When tetragonal La2Pt3NiSi4 (P-4m2, #115) is calculated with r²SCAN, the cell length a is 4.254 Å and the cell parameter along the c axis is 9.866 Å.

When Ga_Al (6-fold site) in trigonal Cu2Al3 (P-3m1, #164) (on 1 of 18 sublattice sites) is calculated with r²SCAN, the cell length a is 4.099 Å, the cell parameter along the c axis is 5.000 Å, the average nearest-neighbor distance at the 6-coordinate dopant site is 2.500 Å and the change in cell volume per atom is 0.097 %.

We ran r²SCAN on Co substituting for Pt in Pt2Si (I4/mmm) (1 in 16) (remark: doubtful: the cell's symmetry or starting geometry may have kept it from a lower structure) and found that its cell length a is 4.024 Å and its cell parameter along the c axis is 5.625 Å.

When Ti substituting for Zr (13-fold site) in Zr6FeSb2 (P-62m) (2.78% Ti) is calculated with r²SCAN, the cell length a is 7.804 Å, the cell parameter along the c axis is 3.612 Å, the average nearest-neighbor distance at the 13-coordinate dopant site is 3.202 Å and the change in cell volume per atom is -0.366 %.

When Zn substituting for In (6-fold site) in CaMg6In4 (P-6m2) (1 in 12) is calculated with PBEsol, the cell length a is 8.284 Å, the cell parameter along the c axis is 4.544 Å, the average nearest-neighbor distance at the 6-coordinate dopant site is 2.797 Å and the change in cell volume per atom is -1.619 %.

When S_O (site 2 of 3) in beta-K2SO4-type Ba2SiO4 (on 1 of 16 sublattice sites) is calculated with HSE06, the cell length a is 7.804 Å, the b lattice parameter is 5.811 Å, the cell parameter along the c axis is 10.33 Å, the ⟨dNN⟩ at the dopant site is 2.076 Å and the change in cell volume per atom is 4.525 %.

When monoclinic Ba3Zn2Sn2 (C2/m, #12) is calculated with r²SCAN, the cell length a is 12.63 Å, the b lattice parameter is 5.092 Å and the cell parameter along the c axis is 8.254 Å.

We ran r²SCAN on Li substituting for Ag in Ba2AgZn4Al3 (P-4m2) (1 in 4) and found that its cell length a is 4.651 Å, its cell parameter along the c axis is 10.53 Å, its average nearest-neighbor distance at the 4-coordinate dopant site is 2.682 Å and its change in cell volume per atom is 0.140 %.

We ran PBEsol on MgHgSe2 (C2/c) and found that its cell length a is 6.977 Å, its b lattice parameter is 4.246 Å, its cell parameter along the c axis is 13.24 Å, its ρ_calc is 6.518 g/cm3, its ⟨dNN⟩ is 2.526 Å and its Mg–neighbour distance averaged over the 4 closest atoms is 2.630 Å.

When orthorhombic Zr2TiGeO8 (Cmm2, #35) is calculated with r²SCAN, the cell length a is 6.622 Å, the b lattice parameter is 6.630 Å and the cell parameter along the c axis is 6.208 Å.

We ran r²SCAN on rhombohedral CaSn2 (R-3m, #166) and found that its cell length a is 4.486 Å and its cell parameter along the c axis is 31.84 Å.

When Sc3Al3SiN5 (Cm) (middle pair) is calculated with PBEsol, the cell length a is 10.35 Å, the b lattice parameter is 6.412 Å, the cell parameter along the c axis is 9.441 Å and the closest separation of the Si atom pair is 3.955 Å.

We ran HSE06 on Ca_Mg in orthorhombic MgVO3 (Cmcm, #63) (on 1 of 6 sublattice sites) and found that its cell length a is 5.293 Å, its b lattice parameter is 10.28 Å, its cell parameter along the c axis is 5.234 Å, its average nearest-neighbor distance at the 5-coordinate dopant site is 2.230 Å and its change in cell volume per atom is 3.050 %.

When HfZrNb2Si2 (I4mm) is calculated with r²SCAN, the cell length a is 3.820 Å, the cell parameter along the c axis is 14.72 Å, the ρ_calc is 7.913 g/cm3, the ⟨dNN⟩ is 2.738 Å and the shortest nearest-neighbor distance is 2.701 Å.

When rhombohedral MgMn2SnO6 (R3, #146) is calculated with r²SCAN, the cell length a is 5.153 Å and the cell parameter along the c axis is 14.00 Å.

When trigonal Zr6RhSb2 (P31m, #157) is calculated with r²SCAN, the cell length a is 7.869 Å and the cell parameter along the c axis is 3.656 Å.

We ran r²SCAN on Ra_La in rhombohedral perovskite LaCuO3 (x_Ra = 25%) and found that its cell length a is 5.528 Å, its cell parameter along the c axis is 13.32 Å, its average nearest-neighbor distance at the 9-coordinate dopant site is 2.799 Å and its change in cell volume per atom is 2.628 %.

We ran r²SCAN on tetragonal Zr2TiGe2 (P4/mbm, #127) and found that its cell length a is 6.966 Å and its cell parameter along the c axis is 3.802 Å.

When Al_Pb in tetragonal PbSi3 (P-4m2, #115) (on 1 of 8 sublattice sites) is calculated with r²SCAN, the cell length a is 4.039 Å, the cell parameter along the c axis is 5.868 Å, the average nearest-neighbor distance at the 4-coordinate dopant site is 2.448 Å and the change in cell volume per atom is -1.558 %.

When Mg_Hf in orthorhombic-II HfO2 (on 1 of 8 sublattice sites) is calculated with r²SCAN, the cell length a is 5.565 Å, the b lattice parameter is 3.318 Å, the cell parameter along the c axis is 6.464 Å, the average nearest-neighbor distance at the 9-coordinate dopant site is 2.355 Å and the change in cell volume per atom is 0.402 %.

When Zn substituting for In (next to 2 Ir) in SrIrIn4 (Pmma) (1 in 16) is calculated with r²SCAN, the cell length a is 8.631 Å, the b lattice parameter is 4.323 Å, the cell parameter along the c axis is 7.696 Å, the average nearest-neighbor distance at the 2-coordinate dopant site is 2.520 Å and the change in cell volume per atom is -1.477 %.

We ran r²SCAN on orthorhombic Fr2TlTaO4 (Imm2, #44) and found that its cell length a is 6.425 Å, its b lattice parameter is 9.018 Å and its cell parameter along the c axis is 7.097 Å.

When rhombohedral Ca2PtSi (R3m, #160) is calculated with r²SCAN, the cell length a is 4.178 Å and the cell parameter along the c axis is 22.79 Å.

When Cu_Au (site 3 of 3) in orthorhombic Ca2Au4Ga3Sn (C222, #21) (on 1 of 12 sublattice sites) is calculated with r²SCAN, the cell length a is 6.234 Å, the b lattice parameter is 6.286 Å, the cell parameter along the c axis is 10.70 Å, the average nearest-neighbor distance at the 5-coordinate dopant site is 2.528 Å and the change in cell volume per atom is -1.294 %.